Computed values

HfTa3Mn8 (P3m1)
functional: r2SCAN
mean Bader charge (Hf): 1.33 e
mean Bader charge (Ta): 0.55 e
mean Bader charge (Mn): -0.37 e